Calculated properties

| formula | symmetry | system | functional | remark | highest optical phonon frequency at Γ [cm⁻¹] |
|---|---|---|---|---|---|
| KCsH2S2 | #6 | +1% biaxial strain in the (100) plane | DFT-PBEsol | without LO-TO splitting | 2563 |
| AuK5O2S | #123 | - | DFT-PBEsol | without LO-TO splitting | 611 |
| CdLiPTe4 | #82 | -1.6% uniaxial strain along [110] | DFT-PBEsol | without LO-TO splitting | 354 |
| ScGeSbTe4 | #160 | +3% biaxial strain in the (0001) plane, other dimensions held | rVV10 | without LO-TO splitting | 205 |
| BaCu2GeS4 | P3121 | +1.6% biaxial strain in the (0001) plane, other dimensions held | DFT-PBEsol | without LO-TO splitting | 370 |
| InZn2Sc | #123 | - | PET-OMat-S (machine-learned potential) | without LO-TO splitting | 219 |
| LiGeAs | #166 | on the lattice of LiSnAs | rVV10 | without LO-TO splitting | 273 |
| Al2InScN4 | #10 | - | DFT-r2SCAN | without LO-TO splitting | 680 |